DFT results

| Crystal | Space group | System | Functional | Remark | Result |
|---|---|---|---|---|---|
| tetragonal ordered In0.5Ga0.25Al0.25As | I-42m | Si-for-Ga substitution (Si_Ga), substitution level 1/5 | r2SCAN meta-GGA | doubtful | substitutional energy 1.54 eV |
| rhombohedral InAsF6 | R-3 | - | HISS+SOC | - | theoretical smallest direct gap 5.346 eV |
| rhombohedral NbRbCl6 | R-3 | - | DFT-LDA | - | enthalpy of formation -1.87 eV atom⁻¹ |
| Pd2Ni3GeSi3 | Amm2 | (010) surface, 21.5 Å film | HSE06 hybrid DFT | doubtful: it includes the strain energy of another functional's geometry | surface formation energy 1.60 J/m2 |
| Ru2Rh | P-3m1 | (0001) surface, 12.8 Å film | CHGNet 0.3.0 (machine-learned potential) | - | surface formation energy 1.43 J/m2 |
| tetragonal Co4TaTi5 | P4/mmm | (110) facet, 8.3 Å thin film | r2SCAN+rVV10 | doubtful | electronic density of states near the Fermi level (within about 0.2 eV) 0.666 states/eV per atom; spin polarisation of the electronic states near the Fermi level 16.26 %; highest spin moment of any atom 1.357 Bohr magnetons |
| Mg2VO4 | Fd-3m | - | GGA-PBEsol | - | bulk modulus 163 GPa |
| Hf3Si | I-4 | (100) surface, 10.8 Å film | HSE06 hybrid DFT | doubtful: it includes the strain energy of another functional's geometry | surface formation energy 2.06 J/m2 |